Computed values

formula  space group  case  functional  longest distance from Li to its first shell of neighbours [Å]  strain normal to the (100) plane [%]
Li2FeO3  Cmc21  (100) in-plane biaxial strain of +1%  DFT-PBEsol  2.029  -0.657